Computed values

* bare (100) face of TiN, C atom (in C2H6N; bonded to 3 H and N; one of 2 alike) of the adsorbed product of the step Sn(NMe2)4 → Sn(NMe2)3* + NMe2*, coverage 0.86 × 10¹⁴ cm⁻²: r2SCAN+rVV10 (remark: the product may have lower forms) shortest C–H bond 1.09 Å, longest C-H bond distance 1.11 Å, C–N bond length 1.44 Å, Δz above the uppermost heavy atom of the adsorbate-free surface 2.9 Å
* reaction Al(iPr-amd)I* → Al(iPr-amd)* + I* on Al-terminated NiAl(100), iPr-amd: N,N'-diisopropylacetamidinate: rev-vdW-DF2 (remark: this method puts whole depositions too far uphill) ΔEr (each adsorbed species calculated separately) -0.23 eV
* atomic N adsorbed on bare Ge(111), with adatoms and rest atoms (2×2), coverage 0.60 per nm²: r2SCAN+rVV10 (remark: a bond of the surface opens) substrate deformation energy E_def,sub 2.37 eV, interaction energy of the deformed adsorbate and surface -6.01 eV, nonlocal correlation contribution to the adsorption energy (dispersion) -0.02 eV, ΔZPE_ads 0.09 eV, highest normal-mode wavenumber of the adsorbate in the harmonic approximation 983 1/cm
* gallium(III) antimonide (space group F4̄3m, no. 216), under uniaxial strain perpendicular to (110), in-plane lattice parameters fixed: DFT-r2SCAN min. phonon freq. (21% tensile strain, small-supercell q-points, excl. Γ acoustic modes, imaginary if < 0) 1.14 THz
* fluorinated (1̄11) facet of m-HfO₂ carrying 18.3 F per nm², one impact of a neutral 25 eV Ar atom, incident at 30° from the normal, on a line that passes 1.02 Å from F 1.2 Å above the top and 1.97 Å from F 1.0 Å above the top, slab at 0 K: r2SCAN molecular dynamics (remark: the total energy wasn't well conserved; one trajectory, not a mean) largest kinetic energy acquired by a recoiling O atom of the target 2.25 eV, largest kinetic energy acquired by a recoiling Hf atom of the target 1.99 eV, largest kinetic energy acquired by a recoiling F atom of the target 7.88 eV
* Ir (space group Fm-3m), free-standing 2.04 nm diameter [100] nanowire, 88 atoms per repeat: RPBE on rescaled r2SCAN geometries electronic density of states at the Fermi energy, N(EF) 1.20 states/(eV atom)
* argutite (germanium(IV) oxide), Mn dopant on a Ge site (MnGe): DFT-HSE06 (remark: less sure for a partly filled d or f shell; the host's gap may be too narrow; this method missed its lab check) trap level Et − Ev (0/−) 2.48 eV, trap depth Ec − Et (0/−) 1.30 eV
* Hf₀.₅Zr₀.₅O₂ (orthorhombic, (100) orientation) on Al₂O₃ (amorphous), Al atom (bonded to 6 O at 1.86 to 2.06 Å; bonded to the added O; 2.4 Å into the amorphous Al2O3 from the interface) at interstitial O (charge -2; 3.4 Å into the amorphous Al2O3 from the interface) in a stack: r2SCAN ΔSCF on HSE06 geometries (remark: atoms' shifts narrowly missed their lab check; one small model of the interface; the alloy is an ordered stand-in; includes a wider rearrangement of the stack; a lower structure may be missing; the frozen core made Al's shifts 12% off in test molecules) change in the same atom's Al 2p binding energy on introducing the defect -0.73 eV
* clean amorphous Al₂O₃ surface, etch step CH3F(g) → CH3 (on 1 O) + F (on 1 Al), with the surface's O-Al and O-Al formed, and O-Al parted (CH3F breaking its C-F bond), simulation box with 1.11 nm² in-plane area: transition-state theory on rev-vdW-DF2//r2SCAN+rVV10 (remark: not checked against measurements; one patch of a glass that a learned potential made) log10 of the reaction rate per free site in s⁻¹ from the gas phase at 1 Torr and 250 °C 0.7, log10 of the reaction rate per free site in s⁻¹ from the gas phase at 1 Torr and 600 °C 1.5, log base 10 of the per-second reaction rate constant of the adsorbed species at 25 °C -2.5, log base 10 of the per-second reaction rate constant of the adsorbed species at 250 °C 3.9, log base 10 of the per-second reaction rate constant of the adsorbed species at 600 °C 7.3
* rutile titanium(IV) oxide (space group P4₂/mnm, no. 136), Os dopant on a Ti site (OsTi), charge -1, spin 1/2, about C2h symmetry, nucleus: Os with 6 O at 2.00 to 2.06 Å, part of the defect and with the most spin: DFT-HSE06 N↑ − N↓ in the atom's Voronoi cell 0.781 electrons, integrated s spin density inside the atomic PAW sphere 0.039 electrons, integrated p spin density inside the atomic PAW sphere 0.006 electrons, integrated d spin density inside the atomic PAW sphere 0.779 electrons, f-orbital spin population in the atom's PAW sphere -0.005 electrons
* hydroxylated m-ZrO₂(1̄11) slab with 4.5 bridge-bonded OH per nm² of surface, I atom (bonded to Hf; one of 2 alike) of intact adsorbed HfI4, coverage 0.75 × 10¹⁴ cm⁻²: HSE06 ΔSCF on r2SCAN+rVV10 geometries (remark: not checked against measurements; a bond of the surface opens) ΔBE(I 3d5/2) vs. I bonded to Hf in HfI₄(g) -2.97 eV
* elementary step Si₃H₈* → SiH₃SiH₂SiH₂* + H* on Mo₃Si(110) (Si termination) with N(CH₃)₂ pre-adsorbed at 3.7 per nm², slab area 1.35 × 10⁻¹⁴ cm² per cell: rev-vdW-DF2 (remark: the layer rearranges into a higher form than its reference, and a lower one may exist; the search may have missed a lower arrangement of the layer) TS Si···H distance (bond cleavage) 1.64 Å, abs(ν_imag) at the TS, rigid slab 170 1/cm, net Bader charge on the adsorbate in the activated complex -0.77 e, ZPE correction to the forward barrier -0.05 eV
* amorphous In₂O₃, In atom (bonded to 6 O; 2.84 Å from the defect) at two interstitial H from a split H2 (charge 0; as one H on metal and a hydroxyl; the metals nearest to either H are In at 1.7 Å, In at 2.7 Å, In at 2.8 Å, In at 2.9 Å and In at 3.2 Å): DFT-r2SCAN (remark: not checked against measurements; a learned potential made the glass; includes a lasting rearrangement of the glass; with the core hole its sign may differ) In 1s binding energy shift without final-state effects, relative to the In average in the defect-free film -0.13 eV, change in the atom's initial-state In 1s binding energy on introducing the defect -0.06 eV
* dimer-reconstructed Si₀.₅Ge₀.₅(100) bearing OH on Si and H on Ge in all dimers, in an alternating left-right pattern along the row, N atom (in C6H18N3Ti; bonded to 2 C and Ti; one of 3 alike) of the adsorbed product of the step O-H* + Ti(NMe2)4 → O-Ti(NMe2)3* + HNMe2, coverage 0.82 × 10¹⁴ cm⁻²: r2SCAN on r2SCAN+rVV10 geometries (remark: one random arrangement of the alloy; the product may have lower forms) ground-state Bader charge of N -1.24 e, Bader charge of N with the core hole (hole charge included) -1.19 e, Bader electrons gained by the adsorbate upon core-hole creation (overestimates the charge transfer) 0.16
* amorphous In-Ga-Zn oxide (In:Ga:Zn = 10:1:1), In atom (bonded to 5 O; 3.10 Å from the defect) at interstitial H (charge -1; as H on metal; nearest metals In at 1.7 Å, Zn at 2.2 Å, Ga at 3.0 Å, In at 3.1 Å and In at 3.5 Å): DFT-r2SCAN (remark: not checked against measurements; a learned potential made the glass; usually not the lowest form at this charge; includes a lasting rearrangement of the glass; without the cell's charged background, about 0.2 eV higher per unit of positive charge; with the core hole its sign may differ) In 1s binding energy shift without final-state effects, relative to the In average in the defect-free film -0.54 eV, change in the atom's initial-state In 1s binding energy on introducing the defect 0.00 eV
* Si dangling bond back-bonded to three O atoms near the Si(001)/SiO₂ interface, model 4, 3.8 Å into the amorphous SiO2 from interface 1, total charge +1, reaction: Si-H + H on an anion → bare Si + H2: DFT-r2SCAN (remark: one path at one site in one model; the bonds that change differ from those named; the reactants have a lower arrangement; the same calculation in HSE06 missed its lab check) activation barrier in the forward direction 0.45 eV, ΔE = E_final − E_initial -0.32 eV